AuGe₆P₆ (space group C2/m, #12) by r²SCAN -> formation energy 0.02 eV per atom